First-principles data

- β-Si3N4(0001) with 6.0 NH2 and 6.0 NH per nm², band of the twist of CH2 bonded to C and N (the higher in wavenumber of 2 such; one mode per cell) at the reacting site before the step N-Hf(NH2)(NEtMe)2* + NH3 → N-Hf(NH2)2(NEtMe)* + HNEtMe (earlier: Hf(NEtMe)4 binds at N-H and loses NEtMe as HNEtMe, then NH3 replaces the grafted group's NEtMe with NH2, releasing HNEtMe), 1.5 nm² cell: GGA-PBEsol (remark: not checked against measurements) infrared intensity per cell for polarization perpendicular to the surface 5.5 km/mol
- sublimation 1/2 Zn2(C6H14O2PSe2)4(s) → ZnC12H28O4P2Se4(g) (C6H14O2PSe2 has SMILES CC(C)OP(=[Se])([Se-])OC(C)C), molecular solid crystallizing in C2/c, primitive cell containing 2 formula units: r2SCAN+rVV10//rev-vdW-DF2 (remark: the same calculation in rev-vdW-DF2 missed its lab check on differences between like compounds) electronic sublimation energy (no vibrational corrections) 151.3 kJ mol⁻¹, Δ_subH at 298 K (approximated by static Δ_subE − 2RT) 146.3 kJ mol⁻¹
- Cu(acac)2 adsorbed on Al-terminated θ-CuAl2(001) precovered with 3.8 CH3 per nm², 1.83 nm² cell, acac: acetylacetonate: r2SCAN+rVV10//rev-vdW-DF2 (remark: the same calculation in rev-vdW-DF2 missed its lab check on clean surfaces; the surface itself rearranges; an adsorbed state may be short-lived; it may split as it lands; the search may have missed a lower arrangement of the layer; the clean surface was searched harder than the layer) adsorption energy difference from the bare surface (positive if weaker) -0.15 eV
- monoclinic HfO2 in P21/c, Nb on Hf's site next to a vacancy of O, charge 0, spin 1/2, on the O site with 4 Hf at a mean 2.20 Å, about C1 symmetry, nucleus: Hf with 6 O at 2.02 to 2.26 Å, 3.33 Å from the atom with the most spin: HSE (remark: hardly checked against measurements for such a metal; the isotropic part lacks core polarization) principal component of A(¹⁷⁷Hf) with the smallest absolute value -11.4 MHz, ¹⁷⁷Hf HFC principal value Aii (second largest in magnitude) -12.3 MHz, principal component of A(¹⁷⁷Hf) with the largest absolute value -15.5 MHz
- reaction Ir(EtCp)(cod)* → Ir(cyclo[CH2CH2CHCHCH2CHCHCH])(EtCp)* + H* on Ir(100), cod: 1,5-cyclooctadiene: harmonic transition-state theory on rev-vdW-DF2 (remark: this method missed its lab check on barriers; an adsorbate's ring lies on the surface, and has nearly left its metal) base-10 logarithm of the per-site reverse rate constant in s⁻¹ at 300 °C and unit coverages -18.4
- gas-phase ion-pair formation e⁻ + MnCp(CO)(NCMe) → Mn(CO)(NCMe)⁺ (rearranged) + Cp⁻ + e⁻, NCMe: acetonitrile: r2SCAN-D4//ωB97X-D3(BJ) (remark: not checked against measurements; a ground state's spin is unsure) thermochemical onset at 0 K 7.25 eV
- aqueous [TeO2(HO2)2(OH)2]²⁻, octahedral, singlet, ligand bound by 2 O, protonated at O ×2; ligand, in any protonation state: peroxide: B3LYP-D4/C-PCM with no outer waters distance between tellurium and the coordinating oxygen of the ligand 2.103 Å, tellurium–oxo bond distance 1.880 Å, d(Te–OH) 2.012 Å
- an intermediate of the gas-phase ligand exchange Ir(EtCp)(CO)2 + AlH3 → IrH(CO)2 + AlH2(EtCp), singlet, with both the old and the new bonds: r2SCAN-D4//ωB97X-D3(BJ) (remark: not checked against measurements) 298 K enthalpy referenced to the isolated reactants -76.4 kJ mol⁻¹